Task: estimate the transition-state theory on optB88-vdW//r2SCAN+rVV10 result for the reaction O-H* + HfCl4 → O-HfCl3* + HCl at a full inhibitor layer of aniline (bound by aniline + OH* → C6H6N* + H2O; 4.5 per nm²), less one molecule per cell, on amorphous Al2O3 film surface with an areal OH density of 7.2/nm² (1.11 nm² surface unit cell, gas-phase pressure of 10 Pa) (remark: not checked against measurements; a higher saddle may lie on the way; from a constrained structure, not a true saddle; one patch of a glass that a learned potential made; the slab has a lower form; with estimated vibrations).
Answer: Arrhenius activation energy of the reaction from the adsorbed state (250 °C) 0.98 eV, log10 of the rate constant of the reaction from the adsorbed state in s⁻¹ (250 °C) 3.6 and log10 of the reaction probability per collision (250 °C) -1.1